Simulation summary

Within r2SCAN+rVV10, the etch step SF6(g) → 2 F (each on 1 Ni) + SF4 (on 1 Ni), where the SF4 is held only through its F, with no bond from its S to the surface (SF6 breaking its S-F bond) on clean NiO(100) (A = 1.38 nm² per surface cell) (remark: a structure isn't fully relaxed; no Hubbard U) is found to have a q_Bader(Ni, reacting atom) at the TS of 1.31 e, a q_Bader(O, reacting atom) at the TS of -1.19 e, a q_Bader(S, reacting atom) at the TS of 3.25 e and a q_Bader(F, reacting atom) at the TS of -0.59 e.